Simulation summary

Task: estimate the LDA result for a neutral Mo-site vacancy (VMo) (site 4 of 4) in ordered MoS<sub>1.75</sub>Se<sub>0.25</sub> (space group P3m1) (36 atoms per supercell).
Answer: net spin moment of the cell 0.000 μB and largest spin moment on one atom 0.000 μB

Q: What does r²SCAN give for the (100) surface of NiZrGeAs (space group P4/nmm) (7.4 Å film)?
A: The surface energy is 1.57 J/m2.

Q: What does GGA-PBEsol give for Ca<sub>9</sub>Mg<sub>9</sub>Pd<sub>16</sub>Au<sub>2</sub>Si<sub>18</sub> (space group Cm) (small pair separation)?
A: The density of states within about 0.4 eV of the Fermi level is 0.418 states/eV per atom.

Task: estimate the GGA-PBEsol result for ordered Rb<sub>2</sub>Al<sub>0.5</sub>In<sub>0.5</sub>Ga<sub>2</sub> (space group Imm2).
Answer: energy of mixing from Rb4Al5In and Rb4InGa5 in the Imm2 structure -8.309 meV/atom

Q: What does r²SCAN give for Mn substituting for Fe (MnFe) (site 2 of 4) in Fe-Co compound Fe<sub>7</sub>Co (space group P-6m2) (14.3% Mn substitution) (remark: doubtful: the cells may be in different spin or electronic states, so their differences needn't come from the stated change)?
A: The density of states within about 0.4 eV of the Fermi level is 1.303 states/eV per atom.

Task: estimate the HSE result for zinc cadmium telluride (Zn<sub>2</sub>CdTe<sub>3</sub>) (space group Cmc2<sub>1</sub>).
Answer: volume 31.0 Å³/atom

Task: estimate the GGA-PBEsol result for a slab cut parallel to the (100) plane of Ti-Pt-In compound Ti<sub>2</sub>Pt<sub>2</sub>In (about 7 Å thick, orientation given in the ordered crystal's axes, with palladium in place of the outermost platinum).
Answer: work function 4.05 eV

Task: estimate the SevenNet-0 (machine-learned potential) result for a neutral Ba vacancy (site 2 of 2) in Ba3Hf2ZrO9 (space group P-3m1) (45-atom cell, from the pure elements).
Answer: defect formation energy 7.64 eV

Q: What does r²SCAN give for cobalt platinum nickel silicide (CoPt<sub>2</sub>Ni<sub>2</sub>Si<sub>4</sub>) (space group P3m1)?
A: The lattice constant a is 3.887 Å, the lattice constant c is 9.472 Å, the density is 9.092 g/cm³, the mean distance to the nearest neighbour is 2.285 Å and the shortest distance between two atoms is 2.174 Å.

Q: What does SCAN+rVV10 give for the (001) surface plane of Ta-W-Mo compound Ta<sub>3</sub>WMo<sub>8</sub> (space group Immm) (4.8 Å thick)?
A: The work function is 4.02 eV.

Q: What does HSE give for the (010) surface plane of ordered CdS<sub>0.2</sub>Se<sub>0.4</sub>Te<sub>0.4</sub> (space group Cm) (4.4 Å thick)?
A: The surface energy is 0.22 J/m2.

Task: estimate the GGA-PBEsol result for the (11-20) surface plane of barium silver fluoride (BaAgF<sub>6</sub>) (space group R-3m) (11.3 Å thick).
Answer: density of states within about 0.2 eV of the Fermi level 0.460 states/eV per atom